Task: estimate the HSE06 on r²SCAN geometries result for an O atom (bonded to 1 In and 2 Zn; 3.82 Å from the defect) at an O vacancy (charge 0; the missing O was bonded to 4 Zn; nearest metals Zn at 1.6 Å, Zn at 1.8 Å, Zn at 1.8 Å, Zn at 2.9 Å and Zn at 3.1 Å) in amorphous mixed oxide of indium, gallium and zinc in the atomic proportions 1:3:6 (remark: such values missed their lab check; a learned potential made the glass).
Answer: quadrupole coupling C_Q of ¹⁷O 5.39 MHz

Task: estimate the HSE06 on r²SCAN geometries result for an O atom (bonded to 1 In and 2 Zn at 1.95 to 2.06 Å) in In-Zn-O in the amorphous phase (In:Zn at. ratio 1:5) (defect-free, quenched sample 4) (remark: such values missed their lab check; a learned potential made the glass).
Answer: quadrupole coupling C_Q of ¹⁷O -3.42 MHz

Task: estimate the r2SCAN meta-GGA result for an O atom (bonded to 3 In and 1 Ga at 1.83 to 2.57 Å) in amorphous mixed oxide of indium, gallium and zinc in the atomic proportions 3:2:1 (defect-free, quenched sample 8) (remark: such values missed their lab check; a learned potential made the glass; the sign means little, as η is near 1).
Answer: quadrupole coupling C_Q of ¹⁷O -1.97 MHz and field-gradient asymmetry η 0.96

Q: What does LAK on r²SCAN geometries give for an O atom (bonded to 1 In and 2 Ga; 3.56 Å from the defect) at an O vacancy holding one H (charge +1; as H on metal; the missing O was bonded to 1 In, 1 Ga and 1 Zn; nearest metals Zn at 2.0 Å, Ga at 2.0 Å, In at 2.9 Å, Ga at 3.1 Å and Ga at 3.2 Å) in amorphous mixed oxide of indium, gallium and zinc in the atomic proportions 1:2:1 (remark: such values missed their lab check; a learned potential made the glass)?
A: The quadrupole coupling C_Q of ¹⁷O is 4.33 MHz.

Q: What does HSE06 on r²SCAN geometries give for an O atom (bonded to 2 Ga and 1 Zn at 1.88 to 1.99 Å) in Ga-Zn-O in the amorphous phase (Ga:Zn at. ratio 2:1) (defect-free, quenched sample 7) (remark: such values missed their lab check; a learned potential made the glass)?
A: The quadrupole coupling C_Q of ¹⁷O is 2.75 MHz.

Q: What does LAK on r²SCAN geometries give for an O atom (bonded to 1 Ga and 3 Zn; 2.72 Å from the defect) at an O vacancy with one H 3.8 Å away (charge -1; as H on metal; the missing O was bonded to 1 In, 1 Ga and 2 Zn; the metals nearest to the vacant site are Zn at 1.6 Å, In at 1.6 Å, Zn at 2.1 Å, Zn at 2.4 Å and Ga at 2.9 Å) in amorphous In-Ga-Zn oxide (In:Ga:Zn = 1:1:4) (remark: such values missed their lab check; a learned potential made the glass; it may ionize in a larger cell; metals trap two of the electrons, and in HSE06 such forms are almost never as stable as charge +1)?
A: The quadrupole coupling C_Q of ¹⁷O is -2.55 MHz.

Q: What does LAK on r²SCAN geometries give for an O atom (bonded to 3 In; to 3 In and 1 Zn without the defect; 3.60 Å from the defect) at two interstitial H from a split H2 (charge 0; as one H on metal and a hydroxyl; the metals nearest to either H are Zn at 1.6 Å, Zn at 2.4 Å, In at 2.5 Å, Zn at 2.6 Å and In at 2.7 Å) in In-Zn-O in the amorphous phase (In:Zn at. ratio 2:1) (remark: such values missed their lab check; a learned potential made the glass; the sign means little, as η is near 1)?
A: The quadrupole coupling C_Q of ¹⁷O is 3.38 MHz.

Task: estimate the HSE06 on r²SCAN geometries result for an O atom (bonded to 1 In and 3 Zn; 2.77 Å from the defect) at interstitial H (charge -1; as H on metal; nearest metals Zn at 1.7 Å, Zn at 1.8 Å, Zn at 2.8 Å, Zn at 3.1 Å and In at 3.5 Å) in amorphous In-Zn oxide (In:Zn = 1:1) (remark: such values missed their lab check; a learned potential made the glass; usually not the lowest form at this charge).
Answer: quadrupole coupling C_Q of ¹⁷O -1.97 MHz

Task: estimate the r2SCAN meta-GGA result for an O atom (bonded to 2 In and 2 Ga; 2.61 Å from the defect) at interstitial H (charge -1; as H on metal; nearest metals Ga at 1.7 Å, In at 1.9 Å, Ga at 2.8 Å, Ga at 3.0 Å and Ga at 3.0 Å) in amorphous mixed oxide of indium, gallium and zinc in the atomic proportions 2:3:1 (remark: such values missed their lab check; a learned potential made the glass; usually not the lowest form at this charge).
Answer: quadrupole coupling C_Q of ¹⁷O 2.04 MHz and field-gradient asymmetry η 0.73

Task: estimate the HSE06 on r²SCAN geometries result for an O atom (bonded to 3 Ga; to 2 Ga without the defect; 2.60 Å from the defect) at interstitial H (charge -1; as H on metal; nearest metals Ga at 1.5 Å, Zn at 2.1 Å, Ga at 2.7 Å, Zn at 2.9 Å and Ga at 3.1 Å) in Ga-Zn-O in the amorphous phase (Ga:Zn at. ratio 1:1) (remark: such values missed their lab check; a learned potential made the glass; usually not the lowest form at this charge; includes a lasting rearrangement of the glass; the sign means little, as η is near 1).
Answer: quadrupole coupling C_Q of ¹⁷O 3.72 MHz

Task: estimate the HSE06 on r²SCAN geometries result for an O atom (bonded to 1 In and 2 Ga; 3.91 Å from the defect) at an O vacancy (charge +2; the missing O was bonded to 3 Ga; nearest metals Ga at 1.4 Å, Ga at 2.2 Å, Ga at 2.4 Å, Ga at 3.4 Å and Ga at 3.5 Å) in In-Ga-O in the amorphous phase (In:Ga at. ratio 1:5) (remark: such values missed their lab check; a learned potential made the glass; the structure isn't a minimum in HSE06; includes a lasting rearrangement of the glass).
Answer: quadrupole coupling C_Q of ¹⁷O 5.37 MHz

Task: estimate the r2SCAN meta-GGA result for an O atom (bonded to 4 In; 3.78 Å from the defect) at interstitial H (charge -1; as a hydroxyl; nearest metals In at 2.5 Å, In at 2.6 Å, In at 2.7 Å, In at 2.8 Å and In at 2.9 Å) in amorphous In2O3 (remark: such values missed their lab check; a learned potential made the glass; it may ionize in a larger cell; metals trap two of the electrons, and in HSE06 such forms are almost never as stable as charge +1; includes a lasting rearrangement of the glass).
Answer: quadrupole coupling C_Q of ¹⁷O 3.38 MHz and field-gradient asymmetry η 0.40